SiMe3Cl adsorbed on bare α-MoO3(010), molecularly adsorbed at 0.77 per nm² by r²SCAN+rVV10 (remark: at best metastable, as a reacted form is lower in r2SCAN+rVV10) -> shortest nonbonded distance from adsorbate Cl to surface O 3.19 Å, largest change in Si-Cl bond length on adsorption 0.013 Å
BCl<sub>3</sub> adsorbed at the a-SiO<sub>2</sub> surface with an F density of 4.1 per nm², molecularly adsorbed at 0.69 per nm² by r²SCAN+rVV10 (remark: one small patch, and a learned potential made the glass; the surface is metastable, as it has a lower form; at best metastable, as a reacted form is lower in r2SCAN+rVV10) -> shortest nonbonded distance from adsorbate Cl to surface O 3.22 Å, largest change in B-Cl bond length on adsorption 0.002 Å